[HSE06] TaNb2Mo5 (I4/mmm), -1.5% biaxial strain in the (001) plane, other dimensions held: calculated energy band gap = 0.00 eV
[r2SCAN] Hf2CuIr (Fm-3m): theoretical density = 14.92 g/cm³, nearest-neighbor distance averaged over all atoms = 2.808 Å, a-axis length = 6.485 Å, avg. NN distance at the Cu site (8 neighbors) = 2.808 Å
[r2SCAN] CaAg2Ge2 (I4/mmm), on the lattice of CaNi2Ge2: room-temperature resistivity = 6.6 μΩ-cm
[PET-OMat-S (machine-learned potential)] Cu2CdGeS2Te2 (Fmm2): polycrystalline shear modulus in the Voigt-Reuss-Hill approximation = 21.38 GPa, Young's modulus (Voigt–Reuss–Hill average) = 56.60 GPa, maximum zone-centre vibrational frequency of the computational cell = 292.5 cm⁻¹, Poisson's ratio from the Hill-averaged bulk and shear moduli = 0.323, isotropic aggregate V_P = 3.923 km s⁻¹, polycrystalline transverse sound velocity = 2.004 km s⁻¹
[HSE06] NaLi₂BiBr₆ (R-3), (0001) in-plane biaxial strain of +2.25%: calculated minimum vertical band gap = 4.264 eV
[r2SCAN] YPt₂Al (P6₃/mmc): density of states N(E) averaged over approximately E_F ± 0.2 eV = 0.493 states/eV per atom
[PET-OMat-S (machine-learned potential)] Ni₃Zn₃Ge (R-3m): frequency of the lowest Γ-point optical mode (negative values denote imaginary frequencies) = 78.63 cm⁻¹
[r2SCAN+rVV10] Hf₃WSe₅Te₃ (P3m1): formation enthalpy = -0.99 eV/atom
[HSE06] MgZrO₃ (R-3c): volume per atom = 12.0 Å³ per atom
[r2SCAN] ordered In₀.₅Al₀.₅N (P3m1): volume per atom = 12.9 Å³ per atom
[optB88-vdW] RbK₂H₂F (I4/mmm), +1.5% biaxial strain parallel to (001), zero out-of-plane strain: strain energy = 1.200 meV per atom, mean in-plane normal stress in the tension-positive convention = 0.750 GPa
[BLYP] TiAgB (Cmcm), (100) in-plane biaxial strain of -1.2%: density of states N(E) averaged over approximately E_F ± 0.2 eV = 0.408 states/eV per atom
[HSE06] Ru2InSn (P4/mmm) (remark: without LO-TO splitting): highest optical phonon frequency at Γ = 233 cm⁻¹
[optB86b-vdW] Fe2Co (Fd-3m): density of states N(E) averaged over approximately E_F ± 0.2 eV = 1.320 states/eV per atom, spin polarization near E_F = -32.90 %, largest on-site spin moment = 1.826 μB
[r2SCAN] TaVGa (Imma), (100) in-plane biaxial strain of -0.5% (remark: without LO-TO splitting): highest optical phonon frequency at Γ = 412 cm⁻¹
[LDA] RbLiZrF₆ (P312): average high-frequency dielectric constant = 2.034, directionally averaged long-wavelength refractive index = 1.426, double refraction (n_e − n_o) = -0.022, frequency of the lowest Γ-point optical mode (negative values denote imaginary frequencies) = 63.58 cm⁻¹
[r2SCAN+rVV10] MnS₂ (R-3m), +3.6% biaxial strain parallel to (0001), zero out-of-plane strain: net magnetic moment μ = 1.00 μ_B/atom
[rVV10] PbSc₂S₄ (R-3m): directional harmonic mean hole mass ⟨1/m_h*⟩⁻¹ = 0.956 m0, polycrystalline shear modulus in the Voigt-Reuss-Hill approximation = 19.98 GPa, Young's modulus (Voigt–Reuss–Hill average) = 51.79 GPa, elastic modulus C11 = 97.89 GPa, elastic modulus C12 = 33.21 GPa
[DD-PBE0] K₅AuI₄ (C2/m): calculated minimum vertical band gap = 5.168 eV
[LDA] SrMg (Pm-3m): density of states N(E) averaged over approximately E_F ± 0.2 eV = 0.819 states/eV per atom, mean carrier speed at the Fermi energy = 4.640 10⁵ m/s, orientationally averaged unscreened plasma frequency = 4.249 eV, orientationally averaged ρλ figure of merit = 17.14 10⁻¹⁶ Ω m²
[r2SCAN+rVV10] Ca₂FeO₃ (Immm) (remark: not the ground state): largest on-site spin moment = 3.548 μB
[LDA] V₂Se (P4/nmm): density of states N(E) averaged over approximately E_F ± 0.4 eV = 0.781 states/eV per atom
[r2SCAN] ordered Mg₀.₅Zn₀.₅O (I4₁/amd), (001) in-plane biaxial strain of -2.25%: volume per atom = 9.3 Å³ per atom
[PBEsol] MgPt₂In (I4/mmm): formation enthalpy = -0.67 eV/atom